DFT results

crystal  symmetry  functional  electronic DOS in a window of about ±0.2 eV centered on the Fermi energy [states/eV per atom]
P2Pt2Y  P4/nmm  HSE  0.179
Ni3CuAl2  P3m1  GGA-PBEsol  0.712